- amorphous HfO₂ surface with an OH density of 6.7 nm⁻², (cyclopentadienyl)tris(dimethylamido)hafnium adsorbed on a full inhibitor layer of 1-hexyne (bound by BuCCH + OH* → C6H9* + H2O; 5.0 per nm²), less one molecule per cell,, 1.19 nm² cell, gas at 10 Pa: transition-state theory on rev-vdW-DF2//r2SCAN+rVV10 (remark: not checked against measurements; one patch of a glass that a learned potential made; with estimated vibrations) log10 of the equilibrium fractional coverage of the molecular (non-dissociated) precursor state at 250 °C, ignoring its reactions -9.5